gas-phase dissociative electron attachment e⁻ + FeCpH → FeCp⁻ + H by PBE0-D3(BJ)//ωB97X-D3(BJ) (remark: not checked against measurements) -> 0 K thermochemical threshold energy 2.37 eV
electron-attachment-induced cleavage of vapor-phase NbOF into neutral NbO and the atomic fluorine anion by CCSD(T)//ωB97X-D3(BJ) (remark: not checked against measurements; some of this molecule's thresholds have a large triples correction) -> 0 K thermochemical threshold energy 2.43 eV
the gas-phase dissociative ionization e⁻ + SbHF2 → SbHF + F⁺ + 2 e⁻ by CCSD(T)//ωB97X-D3(BJ) (remark: not checked against measurements) -> 0 K thermochemical threshold energy 22.03 eV
gas-phase dissociative electron attachment e⁻ + ScCl2(OMe) → ScCl2⁻ + OCH3 by r²SCAN-D4//ωB97X-D3(BJ) (remark: not checked against measurements) -> 0 K thermochemical threshold energy 3.55 eV
the gas-phase dissociative ionization e⁻ + SeF3 → SeF2 + F⁺ + 2 e⁻ by r²SCAN-D4//ωB97X-D3(BJ) (remark: not checked against measurements) -> 0 K thermochemical threshold energy 20.53 eV
gas-phase dissociative ionization e⁻ + Ru(allyl)I(CO)3 → Ru(allyl)(CO)3 + I⁺ + 2 e⁻ by ωB97M-V//ωB97X-D3(BJ) (remark: not checked against measurements; includes a large, rough spin-orbit shift) -> 0 K thermochemical threshold energy 12.72 eV
dissociative electron capture by gaseous MoCl<sub>2</sub>I to give MoClI⁻ and atomic chlorine by CCSD(T)//ωB97X-D3(BJ) (remark: not checked against measurements) -> 0 K thermochemical threshold energy 1.20 eV
gas-phase dissociative ionization e⁻ + Mo(EtCp)2H2 → Mo(EtCp)H2 + EtCp⁺ + 2 e⁻ by B2GP-PLYP-D3(BJ)//ωB97X-D3(BJ) (remark: not checked against measurements; a ground state's spin is unsure) -> 0 K thermochemical threshold energy 13.31 eV
the gas-phase dissociative electron attachment e⁻ + Hf(MeCp)2Me(OMe) → Hf(MeCp)Me(OMe)⁻ + MeCp by B2GP-PLYP-D3(BJ)//ωB97X-D3(BJ) (remark: not checked against measurements) -> 0 K thermochemical threshold energy 4.03 eV
the gas-phase dissociative ionization e⁻ + ReH → Re + H⁺ + 2 e⁻ by CCSD(T)//ωB97X-D3(BJ) (remark: not checked against measurements) -> 0 K thermochemical threshold energy 15.62 eV
the gas-phase dissociative ionization e⁻ + TeH(OSiMe3) → TeH + OSiMe3⁺ (rearranged) + 2 e⁻ by r²SCAN-D4//ωB97X-D3(BJ) (remark: not checked against measurements) -> 0 K thermochemical threshold energy 8.59 eV
gas-phase EI fragmentation TiF<sub>2</sub>(NH<sub>2</sub>) + e⁻ → [TiF(NH<sub>2</sub>)]⁺ + F + 2e⁻ by PBE0-D3(BJ)//ωB97X-D3(BJ) (remark: not checked against measurements) -> 0 K thermochemical threshold energy 13.38 eV